First-principles data

* Mo2CaBaN2 (space group P-4m2, tetragonal): LDA density of states within about 0.2 eV of the Fermi level 0.360 states/eV per atom
* AlGa2BP4 (space group R3m, rhombohedral): r²SCAN lowest optical phonon at the zone centre (negative if imaginary) 73.22 cm⁻¹
* MgScTiCSn (space group Pmmm, orthorhombic), +2.25% strain applied along the [010] axis: LDA volume 16.2 Å³ per atom
* Sc4PdNi2Cu (space group R-3m), +1.5% shear strain between [0001] and [1-100]: PBEsol (remark: without LO-TO splitting) highest zone-center phonon frequency 262 cm⁻¹